First-principles data

r2SCAN ΔSCF on r2SCAN+rVV10 geometries gives a surface Rh atom (bonded to 9 Rh, and to Si of the adsorbate; 0.1 Å above the adsorbate-free surface's top heavy atom; one of 3 alike) beside reacted SiI4 (split into ISi (on Rh) and 3 × I (on Rh)) on bare Rh(111) (coverage 1.01 per nm²) (remark: its lab check passed, but had no case like this; other products may be lower) a Rh 3d5/2 binding energy (referenced to the Fermi level, calibrated to one measured line) of 306.90 eV, a Rh 3d5/2 binding energy shift relative to the substrate peak of -0.32 eV, an initial-state contribution to the substrate-referenced rhodium 3d5/2 binding-energy shift of -0.52 eV and a Rh 3d5/2 final-state shift vs. the substrate line of 0.20 eV.